Computed values

* SnSb (Immm): DFT-PBE ρ 6.736 g/cm^3, average nearest-neighbor distance 3.092 angstrom, average distance between Sb and its 6 nearest neighbours 3.095 angstrom [experimental value: SnSb (B1, Fm-3m): density 6.94 g/cm³]
* WMoTe4 (Pmn21): PBE+D3(BJ) cell parameter a 3.485 angstrom, b lattice parameter 6.293 angstrom, c-axis length 13.40 angstrom, ρ 8.933 g/cm^3, average nearest-neighbor distance 2.738 angstrom, mean layer spacing 6.698 angstrom
* Rb2MnS2 (Ibam), neutral Mn vacancy, 30-atom supercell, referenced to the pure elements: DFT-PBE (remark: not the ground state) formation energy 1.14 eV
* NaLi3C4 (Pmm2): MACE-MPA-0+D3(BJ) (machine-learned potential) ΔHf 0.06 eV/atom
* SrCa3Pb2Ti2O12 (P-4): DFT-PBE (remark: doubtful: it includes the strain energy of another functional's geometry) ΔHf -2.41 eV/atom
* HgBa2CuO4 (P4/mmm), neutral interstitial Hg, 32-site supercell: DFT-PBEsol electronic density of states near the Fermi level (within about 0.4 eV) 0.110 states/eV per atom
* α-Sr3P2O8 (R-3m), neutral P vacancy, 52-site supercell: DFT-PBE M_tot per cell 1 Bohr magnetons, highest spin magnetic moment among all atomic sites 0.387 Bohr magnetons
* In2PAs (R3m), (11-20) surface, 4.3 Å film: DFT (LDA) electron affinity 3.72 eV
* SnS (Pnma), (010) face, film thickness 4.0 Å: rVV10 valence band maximum below the vacuum level 5.24 eV [experimental value: SnS (Pnma): ionisation energy 4.71 eV (single crystal, 300 K, XPS)]
* Zn2GaAl3O8 (R-3m): DFT-HSE06 computed largest eigenvalue gap in the neighborhood of the Fermi level 5.510 eV, computed energy gap between occupied and unoccupied states 5.510 eV
* WMo2Si6 (C222), (001) surface, 13.2 Å film: DFT-PBE E_vac − EF 4.18 eV
* ScCl3 (R-3), Te substituting for Cl, under +1.5% of biaxial strain in the (0001) plane, 1 in 24: r2SCAN+rVV10 M_tot per cell 1 Bohr magnetons, highest spin magnetic moment among all atomic sites 0.480 Bohr magnetons
* CoNiCu (Imm2): PET-OMat-S (machine-learned potential) ΔHf 0.09 eV/atom
* InGa2AlO6 (R3), neutral Ga vacancy (site 2 of 2), 40-atom cell, from the pure elements: SevenNet-0 (machine-learned potential) formation energy 8.23 eV
* TaNb3Ge2Se2 (C2): WC ΔHf -0.48 eV/atom
* ordered CrBr1.5Cl1.5, 2D slab: PET-OMat-S (machine-learned potential) (remark: doubtful: the cell and its end members may not have kept one structure) mixing energy relative to isostructural CrBr3 and CrCl3 sheets 3.128 meV per atom
* Si2GeO6 (C222): r2SCAN+D3(BJ) computed electronic band gap 5.40 eV
* NaBiCl4 (C2/m), 2D slab, 1 ML: DFT-PBEsol computed electronic band gap 2.77 eV
* cerussite (PbCO3) (Pnma): DFT-PBEsol (remark: doubtful: it includes the strain energy of another functional's geometry) ΔHf -1.45 eV/atom [experimental value: formation enthalpy -699.1 kJ/mol, or -1.449 eV/atom (orthorhombic, 298 K)]
* H-LaBO3 (P21/m), (010) face, film thickness 7.7 Å: PBE+D4 (remark: doubtful: it includes the strain energy of another functional's geometry) surface energy σ 1.21 J m⁻²
* ZrTiO4 (I-4m2), neutral Ti-on-Zr antisite, 30-atom cell: DFT-PBE mean outward relaxation of the nearest neighbours around the defect -0.101 angstrom, largest displacement of a host atom 0.112 angstrom
* pyrite-type AuSb2: r2SCAN+rVV10 electronic density of states near the Fermi level (within about 0.4 eV) 0.383 states/eV per atom
* Hf2Zr2CN3 (R3m), (11-20) face, film thickness 6.4 Å: DFT-PBEsol E_vac − EF 3.28 eV
* Cd4HgSSe4 (R3m): DFT-PBEsol ΔHf -0.49 eV/atom